formula & case & method & remark & formation energy of substitutional Cu on the Si site (referenced to the elemental solids) [eV] \\
\hline
Cu in place of one Si atom 5.1 Å below the Si-terminated PtSi(011) surface & axes b < a < c & BEEF-vdW on rescaled rev-vdW-DF2 geometries & the same calculation in rev-vdW-DF2 missed its lab check on pure metals & 0.44 \\